| compound | theory | result |
|---|---|---|
| Zn₀.₈₁₂₅Mg₀.₁₈₇₅O/Zn₀.₈₇₅Mg₀.₁₂₅O heterojunction, strained to ZnO (0001) | HSE06 + spin-orbit coupling | conduction band lineup (second layer measured from the first layer) -0.0850 eV; calculated Eg(first layer) 2.86 eV; calculated Eg(second layer) 2.74 eV |
| In0.75Ga0.25As0.75P0.25/InP on InP(001) | HSE06 + spin-orbit coupling | conduction band lineup (second layer measured from the first layer) 0.310 eV; valence band lineup (first layer measured from the second layer) 0.376 eV; calculated Eg(first layer) 0.698 eV; calculated Eg(second layer) 1.38 eV |
| GaSb₀.₂₅As₀.₇₅/In₀.₁₂₅Al₀.₁₂₅Ga₀.₇₅As₀.₈₁₂₅Sb₀.₁₈₇₅ heterojunction, strained to GaAs (001) | HSE06 + spin-orbit coupling | conduction band lineup (second layer measured from the first layer) 0.0165 eV; valence band lineup (first layer measured from the second layer) 0.113 eV; calculated Eg(first layer) 0.941 eV; calculated Eg(second layer) 1.07 eV |
| In0.125Ga0.875P/Al0.9375Ga0.0625P on GaP(110) | HSE06 + spin-orbit coupling | conduction band lineup (second layer measured from the first layer) -0.470 eV; valence band lineup (first layer measured from the second layer) 0.633 eV; calculated Eg(first layer) 2.03 eV; calculated Eg(second layer) 2.19 eV |
| InAs/In₀.₆₈₇₅Ga₀.₃₁₂₅As₀.₃₁₂₅P₀.₆₈₇₅ heterojunction, strained to InP₀.₉₃₇₅Sb₀.₀₆₂₅ (001) | HSE06 + spin-orbit coupling | conduction band lineup (second layer measured from the first layer) 0.383 eV; valence band lineup (first layer measured from the second layer) 0.295 eV; calculated Eg(first layer) 0.325 eV; calculated Eg(second layer) 1.00 eV |
| MgSe/CdS heterojunction, strained to InP (001) | HSE06 + spin-orbit coupling | conduction band lineup (second layer measured from the first layer) -1.23 eV; valence band lineup (first layer measured from the second layer) -0.201 eV; calculated Eg(first layer) 3.52 eV; calculated Eg(second layer) 2.09 eV |
| AlSb/Ga₀.₆₈₇₅Al₀.₃₁₂₅Sb heterojunction, strained to InAs (001) | HSE06 + spin-orbit coupling | conduction band lineup (second layer measured from the first layer) -0.109 eV; valence band lineup (first layer measured from the second layer) -0.312 eV; calculated Eg(first layer) 1.42 eV; calculated Eg(second layer) 0.999 eV |
| InAs/InP₀.₁₈₇₅As₀.₈₁₂₅ heterojunction, strained to InP₀.₇₅Sb₀.₂₅ (001) | HSE06 + spin-orbit coupling | conduction band lineup (second layer measured from the first layer) 0.0855 eV; valence band lineup (first layer measured from the second layer) 0.0868 eV; calculated Eg(first layer) 0.306 eV; calculated Eg(second layer) 0.478 eV |